Calculated properties

gaseous In(NMe2)3 was studied in ωB97M-V//r2SCAN+rVV10 (remark: only r2SCAN+rVV10 has a lab check's verdict), where its dimerization energy per dimer, negative if bound equals -2.20 eV. Within LAK on r2SCAN geometries, an O atom (bonded to 2 In and 1 Ga at 1.79 to 2.21 Å) in amorphous phase of In-Ga-Zn-O with 1:2:1 cation stoichiometry (pristine structure from quench run 3) (remark: such values missed their lab check; a learned potential made the glass) is found to have a ¹⁷O NMR quadrupolar coupling parameter C_Q of 3.67 MHz. An O atom (bonded to 2 In and 2 Zn at 1.99 to 2.31 Å) in a-InGaZnO4 at a low density of 4.75 g/cm³ (pristine structure from quench run 3) was studied in HSE06 on r2SCAN geometries (remark: such values missed their lab check; a learned potential made the glass), where its ¹⁷O NMR quadrupolar coupling parameter C_Q equals 2.39 MHz. Within CCSD(T)//ωB97X-D3(BJ), electron-impact cracking of MnH2 gas to MnH⁺ + H + 2e⁻ (remark: not checked against measurements) is found to have a 0 K thermochemical limit for the reaction of 10.04 eV. Within DFT-r2SCAN, the [1-210] symmetric tilt grain boundary with boundary plane (10-13) in hcp Zr (remark: this method missed its lab check) is found to have an excess energy of the grain boundary per unit area of 0.324 J/m2 and an interface excess volume per area of 0.00 Å. Within r2SCAN+rVV10, the reaction Si-CH3 + H2O → Si-OH + CH4 of one molecule with one Si-CH3 bond in porous organosilicate glass (SiCOH) with two methyl groups to three Si (modelled as Si27C18O45H54) (at one 1.84 Å bond picked for a low product, with the attacked Si bonded to 3 O and 1 C, and the leaving C to 3 H and 1 Si at angles of 110°, 111° and 111° to the bond, at the transition state) (remark: the glass is a bond-switching model) is found to have an attacked-Si Bader charge of 3.19 e, a Bader charge q(C) of the leaving atom of -0.59 e, a net Bader charge on the reacting molecule's O of -1.35 e and a net atomic charge of the transferred H from Bader analysis of 0.44 e. Within transition-state theory on rev-vdW-DF2//r2SCAN+rVV10 (no better than guessing on published processes), the initial uptake of MoOCl4 with no inhibitor on bare Mo(110) versus bare amorphous Al2O3 (partial pressure of the precursor: 10 Pa) (remark: this method missed its lab check on sticking probabilities; first steps on ideal surfaces, not a film's selectivity; one patch of a glass that a learned potential made; this approach missed its lab check on selectivity; uptake on Mo(110) may be too high) is found to have a log10 of the uptake rate on Mo(110) over that on bare Al2O3 (250 °C) of 0.0, a log10 of the uptake rate on Mo(110) over that on bare Al2O3 (400 °C) of 0.0 and a log10 of the uptake rate on Mo(110) over that on bare Al2O3 (550 °C) of 0.7. Within HSE06-D3(BJ)//r2SCAN+rVV10, the reaction CH3(g) + H* → CH4(g) (abstraction by a radical) at a surface Ga atom on H-covered GaN(0001) surface (H coverage of 3/4 monolayer, surface supercell of 1.05 nm²) (remark: r2SCAN+rVV10 missed its lab check on barriers) is found to have an activation energy with respect to the adsorbed reactant of 0.76 eV, an apparent barrier referenced to separated reactants of -0.09 eV and an E_a,rev (from adsorbed products) of 1.45 eV. Within LAK on r2SCAN geometries, an In atom (bonded to 5 O at 2.08 to 2.23 Å) in amorphous phase of In-Ga-Zn-O with 5:1:3 cation stoichiometry (pristine structure from quench run 1) (remark: such values missed their lab check, which had only other elements; a learned potential made the glass) is found to have a ¹¹⁵In quadrupolar coupling constant C_Q of -155 MHz. the reaction Pt(CH3)3Cp(g) + 1/2 Si2H6(g) → PtSi(s) + CpH(g) + 3/2 C2H4(g) + 5/2 H2(g) was studied in RPBE//rev-vdW-DF2 (remark: this method missed its lab check, putting depositions too far uphill), where its ΔE_el for the reaction equals -1.29 eV, its reaction free energy at 200 °C with each gas at 1 bar equals -3.60 eV, its reaction free energy at 300 °C with each gas at 1 bar equals -4.01 eV and its reaction free energy at 400 °C with each gas at 1 bar equals -4.42 eV. ZnO, layered hexagonal, buckling suppressed by constraint, Cd dopant on 33.3% of cation sites (stress-free, Zn32Cd16O48 SQS supercell, one configuration) was studied in DFT-r2SCAN (remark: not checked against measurements), where its a-axis length equals 3.553 Å and its c-axis lattice parameter equals 4.610 Å. TiBr4* on Si-terminated C54-TiSi2(111) was studied in detailed balance with unit sticking on rev-vdW-DF2 (remark: this method missed its lab check on binding energies; some starts fell apart, so it may be short-lived), where its log10 of the rate constant for desorption in s⁻¹ at 200 °C equals 7.1, its log10 of the rate constant for desorption in s⁻¹ at 300 °C equals 8.7 and its log10 of the rate constant for desorption in s⁻¹ at 400 °C equals 9.8. splitting of chemisorbed CHNH2 into adsorbed CNH2 and a hydrogen adatom on Al-terminated RuAl(100) was studied in r2SCAN+rVV10//rev-vdW-DF2 (remark: the same calculation in rev-vdW-DF2 missed its lab check), where its forward barrier E_a,fwd, referenced to the adsorbed reactant equals 1.16 eV. Within transition-state theory on HSE06-D3(BJ)//r2SCAN+rVV10, the reaction GeH4 → GeH3* + H* (with the H going to the surface's O) on a-Al2O3 (7.2 OH/nm²) (1.11 nm² surface unit cell, gas-phase pressure of 10 Pa) (remark: r2SCAN+rVV10 missed its lab check on sticking probabilities; includes a surface proton's move; one patch of a glass that a learned potential made; the product can fall back, so it assumes a further step that takes 1 s; the slab has a lower form; with estimated vibrations) is found to have a lg(r_net / s⁻¹) per site, competing pathways excluded, T = 150 °C of -12.5, a lg(r_net / s⁻¹) per site, competing pathways excluded, T = 250 °C of -12.4, a lg(r_net / s⁻¹) per site, competing pathways excluded, T = 350 °C of -12.2 and a lg(r_net / s⁻¹) per site, competing pathways excluded, T = 450 °C of -12.1. Within optB88-vdW//rev-vdW-DF2, Ru(Me-amd)2(CO)2 adsorbed on Ru(0001) precovered with 5.0 O per nm² (1.59 nm² cell, Me-amd: N,N'-dimethylacetamidinate) (remark: the same calculation in rev-vdW-DF2 missed its lab check on clean surfaces) is found to have an adsorption energy (negative values indicate binding) of -2.92 eV and an E_ads − E_ads(clean surface), positive if weaker of 0.58 eV. the isolated neutral Zn–Tl diatomic system (CM-frame energies, classical scattering off the repulsive wall of the lowest electronic state found) was studied in scalar-relativistic MP2 (remark: not checked against measurements), where its momentum-transfer cross section at 100 eV equals 4.78 Å² and its momentum-transfer cross section at 300 eV equals 3.11 Å². the formation of the PbCl2⁺/Cl⁻ ion pair in electron collisions with free PbCl3 molecules was studied in B2GP-PLYP-D3(BJ)//ωB97X-D3(BJ) (remark: not checked against measurements), where its 0 K thermochemical limit for the reaction equals 7.43 eV. the gas-phase dissociation SiH2(py) → SiH2 + pyridine (py: pyridine) was studied in CCSD(T)//ωB97X-D3(BJ) (remark: not checked against measurements), where its 0 K bond dissociation energy equals 1.28 eV. the reactant complex of the gas-phase oxidative addition Rh(acac) + SiH2Cl2 → Rh(SiH2Cl)(acac)Cl (triplet; acac: acetylacetonate) was studied in PW6B95-D3(BJ)//ωB97X-D3(BJ) (remark: not checked against measurements; a ground state's spin is unsure), where its enthalpy relative to the separated reactants at 298 K equals -120.3 kJ/mol. The reaction Mo(MeCp)(CO)2(NO) → O* + C8H7MoNO2* (Mo(MeCp)(CO)2(NO) = dicarbonyl(methylcyclopentadienyl)(nitrosyl)molybdenum) at a full inhibitor layer of acetylacetone (enol) (bound by Hacac → C5H7O2* + ½ H2; 2.7 per nm²), less one molecule per cell, on W(110) (clean surface) (1.48 nm² surface unit cell, gas-phase pressure of 10 Pa) was studied in transition-state theory on r2SCAN+rVV10 (remark: not checked against measurements; from a constrained structure, not a true saddle; with estimated vibrations), where its lg(r_net / s⁻¹) per site, competing pathways excluded, T = 150 °C equals 4.2, its lg(r_net / s⁻¹) per site, competing pathways excluded, T = 250 °C equals 4.2 and its lg(r_net / s⁻¹) per site, competing pathways excluded, T = 350 °C equals 4.1. Within ωB97M-V//ωB97X-D3(BJ), gaseous SiEt3 (name: triethylsilicon) is found to have an electron affinity E(optimized neutral) − E(optimized anion) of 1.06 eV. ring-opening of surface-bound cyclo[CCHCHCHCH] into CHCHCHCHC* on the nitrogen/titanium-terminated (100) facet of TiN was studied in harmonic transition-state theory on optB88-vdW//rev-vdW-DF2 (remark: the same calculation in rev-vdW-DF2 missed its lab check on barriers), where its log10 of the rate constant of the forward reaction in s⁻¹ at 200 °C equals -7.0, its log10 of the rate constant of the forward reaction in s⁻¹ at 300 °C equals -3.6, its log10 of the rate constant of the forward reaction in s⁻¹ at 400 °C equals -1.2 and its log10(k_rev/s⁻¹) at 300 °C equals 9.7. Within rev-vdW-DF2//r2SCAN+rVV10, the reaction Hf(NMe2)4 → C8H23HfN4* + H* (by C-H scission, with the H going to the surface's O; Hf(NMe2)4 = tetrakis(dimethylamido)hafnium) on Mo(110), with half a layer of O in threefold hollows (2×1) (1.12 nm² cell) (remark: not checked against measurements; other bonds change too) is found to have an energy change of reaction from isolated reactants to adsorbed products of -1.94 eV. the gas-phase reaction MoH2(EtCp)2 → MoH(EtCp)2 + H was studied in optB88-vdW//PBE0-D3(BJ) (remark: not checked against measurements), where its ΔH_298K of reaction equals 289.8 kJ/mol. Within CCSD(T)//ωB97X-D3(BJ), the gas-phase dissociative electron attachment e⁻ + WOF → WF + O⁻ (remark: not checked against measurements) is found to have a 0 K thermochemical limit for the reaction of 6.40 eV. Within transition-state theory on HSE06-D3(BJ)//r2SCAN+rVV10, the reaction O-H* + MoCl5 → O-MoCl4* + HCl at a full inhibitor layer of butylphosphonic acid (bound by BuPO3H2 + OH* → PC4H10O3* + H2O; 3.3 per nm²), less one molecule per cell, on amorphous HfO2 with 6.7 OH per nm² (1.19 nm² cell, gas at 10 Pa) (remark: not checked against measurements; a product has no bond to the surface, and might desorb; one patch of a glass that a learned potential made; the separated products may be too high; with estimated vibrations) is found to have an Arrhenius activation energy for desorption of the gaseous product at 400 °C of 0.64 eV and a log10 of the rate coefficient for desorption of the gaseous product in s⁻¹ at 400 °C of 12.0. the product complex (PC) for the silylation InF3(g) + Si2H6(g) → In(SiH3)F2(g) + SiH3F(g) (multiplicity: singlet) was studied in ωB97X-D3(BJ), where its Si-F bond distance (bond that forms during the reaction) equals 1.66 Å and its MBO of the Si–F bond that forms in the reaction equals 0.85. Within r2SCAN+rVV10, LaYO3 in its perovskite form (cell and ions fully relaxed at 0 GPa, Pnma) (remark: not checked against measurements) is found to have an effective number of nearest neighbors around Y of 6, a maximum atomic displacement of Y relative to its ideal position of 0.00 Å and a maximum atomic displacement of O relative to its ideal position of 0.84 Å. wurtzite-type AlN with zinc substituted on 16.7% and vanadium on 8.33% of the cation sites (stress-free, single Al36Zn8V4N48 special quasirandom structure, collective polarization reversal through the hexagonal-BN-like intermediate) was studied in HSE06 on r2SCAN+rVV10 geometries (remark: not checked against measurements; a structure has almost no gap, so the k-mesh may be too coarse), where its barrier height for polarization switching equals 234.4 meV per formula unit. Within LC-ωPBE-D3(BJ)/SMD//B3LYP-D4, Ge-H bond scission by H3PO4 in GeH(GeH3)2-H (a Ge model cluster) in water (1 M etchant, +3 explicit H2O, direct reaction, no adduct formed) (remark: this method missed its lab check) is found to have a reactant-complex free energy at 25 °C, referenced to the free reactants of 28.6 kJ/mol, a Gibbs energy of activation Δ‡G from separated reactants (germanium–oxygen bond formation, germanium–hydrogen bond cleavage and 3 hydrogen transfers, T = 25 °C) of 150.5 kJ/mol and a Gibbs free energy of the product complex relative to the separated reactants at 25 °C of 15.0 kJ/mol. A Zn atom (neighbours O at 1.92, 1.93 and 1.98 Å; nearest metal Zn at 2.72 Å; 2.02 Å from the defect) at an O vacancy (charge +1; the missing O was bonded to 4 Zn; nearest metals Zn at 1.9 Å, Zn at 1.9 Å, Zn at 2.0 Å, Zn at 2.4 Å and Zn at 3.4 Å) in indium zinc oxide (amorphous, 1 In per 2 Zn) was studied in DFT-r2SCAN (remark: not checked against measurements; a learned potential made the glass; it may ionize in a larger cell; the isotropic part lacks core polarization; this form is never the stable one in HSE06), where its isotropic ⁶⁷Zn hyperfine coupling constant equals 121 MHz, its ⁶⁷Zn hyperfine coupling A_xx (smallest-magnitude principal value) equals 113 MHz, its intermediate-magnitude principal value of the ⁶⁷Zn hyperfine tensor equals 116 MHz and its ⁶⁷Zn hyperfine coupling A_zz (largest-magnitude principal value) equals 133 MHz. Within rev-vdW-DF2, O2 on acac-precovered Ir(111) (1.9 acac/nm²) (1.61 nm² cell, acac: acetylacetonate) (remark: this method missed its lab check on clean surfaces; an adsorbed state may be short-lived) is found to have an adsorption energy (negative values indicate binding) of -1.88 eV.